Computed values

## ZrTi<sub>2</sub>S (Cmcm)
r2SCAN results
density: 5.56 g/cm³
energy above competing phases: -44 meV/atom
cohesive energy: 5.48 eV/atom
states at Fermi level: 0.62 per eV per atom

## HfMoSi (Pnma), (102)-oriented surface
r2SCAN results
surface energy: 2.71 J/m2